DFT results

r²SCAN + a Boltzmann size-effect model predicts that AlNi₂Lu₂ (space group Immm) ((100)-oriented single crystal, current in the (100) plane at 90° to [010], completely diffuse boundary scattering at the surfaces) (remark: not checked against measurements; its bulk resistivity comes from a calculation that missed its lab check) has a resistivity at 295 K for a film thickness of 5 nm of 33.0 μΩ cm, a resistivity at 295 K for a film thickness of 10 nm of 27.9 μΩ cm and a resistivity at 295 K for a film thickness of 20 nm of 25.0 μΩ cm.
r²SCAN + spin-orbit coupling + a Boltzmann size-effect model predicts that Sn₄Ni₃ (space group C2/m) (orientation-averaged, single crystal, diffuse surface scattering (p = 0)) (remark: not checked against measurements; its bulk resistivity comes from a calculation that missed its lab check) has a resistivity at 295 K for a film thickness of 5 nm of 32.6 μΩ cm, a resistivity at 295 K for a film thickness of 10 nm of 24.5 μΩ cm, a resistivity at 295 K for a film thickness of 20 nm of 20.1 μΩ cm and a resistivity at 295 K for a film thickness of 50 nm of 17.5 μΩ cm.
r²SCAN + a Boltzmann size-effect model gives CaAu2 (space group Imma) ((011) top surface, current in that plane and perpendicular to [100], single crystal with fully diffuse surfaces) (remark: not checked against measurements; its bulk resistivity comes from a calculation that missed its lab check) a resistivity at 295 K for a film thickness of 5 nm of 33.3 μΩ cm, a resistivity at 295 K for a film thickness of 10 nm of 24.2 μΩ cm and a resistivity at 295 K for a film thickness of 20 nm of 19.3 μΩ cm.
r²SCAN + a Boltzmann size-effect model predicts that α-tungsten monoboride (space group I4₁/amd) ((100)-oriented single crystal, current in the (100) plane at 90° to [010], completely diffuse boundary scattering at the surfaces) (remark: not checked against measurements; its bulk resistivity comes from a calculation that missed its lab check) has a resistivity at 295 K for a film thickness of 5 nm of 33.5 μΩ cm, a resistivity at 295 K for a film thickness of 10 nm of 26.2 μΩ cm and a resistivity at 295 K for a film thickness of 20 nm of 22.3 μΩ cm.
PBEsol + a Boltzmann size-effect model predicts that LiIr3 (space group Imm2) (averaged over orientations, single crystal with fully diffuse surfaces) (remark: not checked against measurements; its bulk resistivity comes from a calculation that missed its lab check) has a resistivity at 295 K for a film thickness of 5 nm of 25.8 μΩ cm, a resistivity at 295 K for a film thickness of 10 nm of 21.3 μΩ cm, a resistivity at 295 K for a film thickness of 20 nm of 19.0 μΩ cm and a resistivity at 295 K for a film thickness of 50 nm of 17.7 μΩ cm.
r²SCAN + a Boltzmann size-effect model gives Cu₂LaSi₂ (space group I4/mmm) ((110)-oriented single crystal, current in the (110) plane at 90° to [1-11], completely diffuse boundary scattering at the surfaces) (remark: not checked against measurements; its bulk resistivity comes from a calculation that missed its lab check) a resistivity at 295 K for a film thickness of 5 nm of 24.7 μΩ cm, a resistivity at 295 K for a film thickness of 10 nm of 19.0 μΩ cm and a resistivity at 295 K for a film thickness of 20 nm of 15.9 μΩ cm.
PBEsol + a Boltzmann size-effect model gives InNi₂Lu₂ (space group Cmmm) (averaged over crystallographic orientations, no grain boundaries, Fuchs-Sondheimer p = 0, b > a) (remark: not checked against measurements; its bulk resistivity comes from a calculation that missed its lab check) a resistivity at 295 K for a film thickness of 5 nm of 36.1 μΩ cm, a resistivity at 295 K for a film thickness of 10 nm of 27.3 μΩ cm, a resistivity at 295 K for a film thickness of 20 nm of 22.6 μΩ cm and a resistivity at 295 K for a film thickness of 50 nm of 20.0 μΩ cm.